First-principles data

formula & space group & system & functional & remark & result \\
\hline
ZrZnIn & Cmmm & - & r2SCAN meta-GGA & - & K_0 99 GPa \\
KIn(CN)4 & I4_1/a & - & r2SCAN meta-GGA & - & net magnetization 0.0 μ_B/atom \\
ordered ZnTe0.875Se0.125 & F-43m & - & r2SCAN+rVV10 & - & atomic volume 27 Å³ per atom \\
Nb3B4 & Immm & - & r2SCAN+rVV10 & - & E_form -0.9 eV/atom \\
Mg2ZnO3 & P-3m1 & - & derived from a search for surface states (r2SCAN) & - & semi-local surface gap normalised to the bulk value, E_g,surf/E_g,bulk 86 % \\
Na3Ni2SbO6 & C2/m & - & r2SCAN+U & - & atomic volume 11 Å³ per atom \\
GdPd2In & Fm-3m & - & r2SCAN meta-GGA & - & K_0 110 GPa \\
beta-Nb2N(11-21) & - & - & DFT (PBEsol) & - & E_surf 2.5 J m-2 \\
orthorhombic La2Ti2O7 & Cmc2_1 & - & r2SCAN meta-GGA & - & K_0 141 GPa \\
PtSnTe & Pca2_1 & - & r2SCAN meta-GGA & - & modulus of rigidity 60 GPa; elastic modulus (E) 152 GPa \\
HfMn6Sn6 & P6/mmm & - & r2SCAN meta-GGA & - & E_form -0.1 eV/atom \\
Cu20O8(NO4)(AsO4)7 & P1 & - & r2SCAN+U & - & crystal density 5.24 g cm⁻³; formation energy with respect to competing phases 47 meV atom⁻¹ \\
C15 CuBe2(111) & - & - & r2SCAN meta-GGA & - & r2SCAN E_ad(OH) -2.21 eV; r2SCAN E_ad(OOH) 2.94 eV; r²SCAN relative adsorption energy ΔΔE_ads(OH − OOH) -5.149 eV \\
La4Y11S22 & C2/m & - & r2SCAN+rVV10, with faces that a learned potential relaxed and DFT didn't & - & nanoparticle formation energy ΔE_f at a size of 5 nm, using slab models relaxed only with a machine-learned interatomic potential -2.299 eV/atom \\
kesterite Ag2ZnSnS4(101) & - & - & r2SCAN+rVV10 & - & E_surf 0.5 J m-2 \\
Sr2MgUO6 & P2_1/c & - & a search for surface states (r2SCAN) & may differ on a face or cut of like energy & calculated intrusion of empty surface bands into the bulk gap 0.24 eV; calculated in-gap extent of occupied surface states above the bulk VBM 0.60 eV; calculated portion of the bandgap spanned by surface states 0.85 eV \\
Ca3ZnO & Pm-3m & - & r2SCAN meta-GGA & - & atomic volume 22 Å³ per atom \\
ordered BeSn0.5Ge0.5P2 & I-4 & beryllium-site lithium (LiBe) & the study of a defect (r2SCAN, against HSE06's band edges) & - & dopant formation energy at mid-gap 0.81 eV \\
tetragonal PdS & - & hydrogen interstitial defect (H_i) & the study of a defect (r2SCAN, against HSE06's band edges) & - & E_form (mid-gap Fermi level, growth conditions favoring the defect) 0.43 eV \\
Ti13Pb3 & Pmm2 & (011) surface & r2SCAN meta-GGA & - & E_surf 1.4 J m-2 \\
Hf3SiC & Cmcm & dilute Ru solute & r2SCAN meta-GGA & - & Ru solution enthalpy 0.36 eV; solution energy of Ru referenced to its chemical potential at saturation 1.57 eV; lattice volume change per dissolved ruthenium atom 2.3 Å³ \\
Cd2SnGeP4 & I-4 & - & HSE06 hybrid DFT & - & atomic volume 24 Å³ per atom \\
TiVC2 & R-3m & - & r2SCAN meta-GGA & - & E_form -0.8 eV/atom \\
ZrZn2In & P4/mmm & (111) surface & r2SCAN meta-GGA & on (111), next to Zr & r²SCAN barrier height ΔE‡ for dissociating adsorbed NH3 1.03 eV; dissociative adsorption barrier of gas-phase NH3 (r2SCAN) 0.11 eV; transition-state energy E_TS for dissociative adsorption of NH3 (r²SCAN) 0.11 eV \\
Ti2CN(10-14) & R-3m & - & r2SCAN meta-GGA & - & adsorption energy of intact H2O (r²SCAN) -0.62 eV \\
ordered Sr1.875Ca0.125CoNbO6(001) & Cm & nonmagnetic calculation & r2SCAN+U & - & E_surf 1.8 J m-2 \\
DySeF(001) & P4/nmm & - & r2SCAN+rVV10 & 4f levels left out & electron affinity at the semilocal level 5.17 eV; semilocal IP 6.38 eV \\
SrSCl & Cmce & - & r2SCAN meta-GGA & - & K_0 43 GPa \\
FeCo2 & P4/mmm & neutral cobalt vacancy defect (VCo) & r2SCAN meta-GGA & - & change in total cell magnetization due to one vacancy -2.02 μ_B \\
Ca2Cu12Zn5 & R-3m & - & r2SCAN meta-GGA & - & atomic volume 14 Å³ per atom \\
ScPd7Si2(116) & I4/mmm & - & r2SCAN meta-GGA & - & E_surf 1.5 J m-2 \\
CsFe4As2 & R-3m & - & r2SCAN meta-GGA & - & atomic volume 20 Å³ per atom \\